Calculated properties

At the r2SCAN+rVV10 level, the reaction GeH2(g) → GeH2* (addition to dangling bonds; the Ge atom bridges the two sites) at the two atoms of one dimer (bare Ge and bare Ge) on otherwise Cl-covered Ge(001)-2×1 (2.56 nm² cell) shows a zero-point energy correction to the reaction energy from the separated reactants to the product of 0.14 eV.
According to LAK ΔSCF on r2SCAN geometries, an O atom (of a hydroxyl; neighbours Zn at 1.92 Å (which has 4 O), In at 2.14 Å (4 O); H at 0.984 Å; 0.98 Å from the defect) at interstitial H (charge -1; as a hydroxyl; nearest metals Zn at 2.4 Å, Zn at 2.4 Å, In at 2.6 Å, In at 2.7 Å and Zn at 2.7 Å) in amorphous In-Zn-O with In:Zn = 1:2 (remark: a learned potential made the glass; it may ionize in a larger cell; metals trap two of the electrons, and in HSE06 such forms are almost never as stable as charge +1; includes a lasting rearrangement of the glass; without the cell's charged background, about 0.2 eV higher per unit of positive charge) has a XPS chemical shift ΔEb of the O 1s level relative to its mean in the defect-free film of 1.52 eV.
At the LAK + Landauer transport level, interstitial H at the Σ5 (310)[001] symmetric tilt grain boundary in θ-CuAl2 (1.1 solute atoms per nm²) (remark: the same calculation in r2SCAN missed its lab check on pure metals' clean boundaries; may include another fault beside the boundary; the solute hardly binds there; the solute's site lies off the boundary plane; may not be converged) shows a segregation-induced change in GB specific resistance of 0.039 fΩ m², a RA of 0.563 fΩ m², an electron reflection coefficient R (mean) of 33.9 % and a Landauer conductance per unit area of 0.6020 ×10¹⁵ S/m².
At the LAK on r2SCAN geometries level, an O atom (bonded to 1 In and 2 Ga; 3.66 Å from the defect) at an O vacancy (charge +2; the missing O was bonded to 3 Ga; nearest metals Ga at 1.8 Å, Ga at 2.1 Å, Ga at 2.8 Å, In at 3.1 Å and Ga at 3.5 Å) in amorphous In-Ga-O with In:Ga = 1:2 (remark: such values missed their lab check; a learned potential made the glass) shows a C_Q(¹⁷O) of -3.38 MHz.
At the PBEsol on HSE06 geometries level, Sc on Al's site next to a vacancy of Al in wurtzite AlN (P63mc) (charge -1, spin 1, about Cs symmetry, nucleus: Sc with 5 N at 1.96 to 2.73 Å, part of the defect, 4.32 Å from the atom with the most spin) (remark: transition-metal guests' couplings missed their lab check) shows an isotropic component of the ⁴⁵Sc hyperfine interaction of -2.98 MHz and an axial anisotropic part b of the scandium-45 hyperfine tensor (A∥ = a + 2b) of 1.69 MHz.
At the ωB97M-V/SMD//B3LYP-D4 level, Ge–Si bond scission in GeH(SiH3)2-SiH3, a molecular model of SiGe, via acidic hydrolysis with H3O⁺ in water (3 further explicit waters, etchant at 1 mol/L, direct path with no adduct) (remark: this method missed its lab check) shows a Gibbs energy change ΔG for forming the prereaction complex from the separated reactants at 25 °C of 36.3 kJ mol⁻¹, a relative Gibbs energy of the TS at 25 °C (Ge-O formation, Ge-Si cleavage and 2 H transfers, separated reactants = 0) of 208.5 kJ mol⁻¹ and a ΔG of the product complex vs. separated reactants (25 °C) of 45.9 kJ mol⁻¹.
According to r2SCAN meta-GGA, an added helium atom in amorphous WN (in one cell, at the highest saddle of the easiest endless path, with nearby atoms N 1.97, N 2.00, N 2.01, N 2.10, W 2.16, W 2.44, W 2.51, W 2.72 Å away) (remark: a learned potential made the glass) has a net Bader charge of the helium atom of -0.07 e, a partial atomic volume Ω_He (rough estimate) of 5.7 Å3 and a max. displacement u_max of the host atoms (reached by N) of 0.41 Å.
At the DFT-LDA level, perovskite AgTaO3 (stress-free, space group R-3c, pseudocubic axes a ≤ b ≤ c) (remark: the same calculation in r2SCAN+rVV10 missed its lab check; the soft mode is very sensitive to the pseudopotentials) shows a soft-mode fraction of the ionic dielectric constant along a of 0.44 and a relative contribution of the soft mode to the lattice dielectric constant along b of 0.44.
According to HSE06 hybrid DFT, the complex formed by nitrogen substituting for oxygen and nitrogen substituting for oxygen (N_O–N_O) in cassiterite (SnO2) (charge 0, spin 1, about C2h symmetry, nucleus: Sn with 6 O at 2.06 to 2.07 Å, 3.79 Å from the atom with the most spin, mean of 4 alike) (remark: the isotropic part lacks core polarization) has a tin-119 hyperfine tensor eigenvalue with the smallest absolute value of 5.36 MHz, an intermediate-magnitude principal value of the ¹¹⁹Sn hyperfine tensor of 6.86 MHz and a tin-119 hyperfine tensor eigenvalue with the largest absolute value of 7.29 MHz.
At the rev-vdW-DF2 level, the reaction N2H4* → 2 NH2* on Ru(0001) precovered with 1.9 chd per nm² (1.59 nm² cell, chd: 1,3-cyclohexadiene) shows a d(N–N) at the saddle point for the bond being cleaved of 1.82 Å, an imaginary frequency of the transition state (magnitude, rigid slab) of 443 cm-1, a q_Bader(ads) at the TS of -0.11 e and a ZPE correction to Ea,fwd of -0.09 eV.
According to optB88-vdW//rev-vdW-DF2, Si3H8* → SiH3SiH2SiH2* + H* on a NiSi(111) slab (Ni/Si-terminated) with a preadsorbed EtCp coverage of 1.9 nm⁻² (1.54 nm² cell) (remark: the same calculation in rev-vdW-DF2 missed its lab check on clean surfaces' barriers; a lower path, on which other bonds change too, may exist; the clean surface's value is doubtful; the clean surface's cell may differ in width) has a TS energy shift, covered minus clean surface, gas-referenced of 0.64 eV.
At the HSE06 hybrid DFT level, N on P's site next to interstitial H in zinc-blende GaP (F-43m) (charge 0, spin 1/2, about C3v symmetry, nucleus: P with 4 Ga at 2.33 to 2.36 Å, 2.33 Å from the atom with the most spin, mean of 3 alike) shows a Voronoi atomic spin population ρ of 0.049 electrons, a s-orbital spin population in the atom's PAW sphere of 0.003 electrons, a PAW-sphere p spin population of the atom of 0.015 electrons and a d-orbital spin population in the atom's PAW sphere of 0.005 electrons.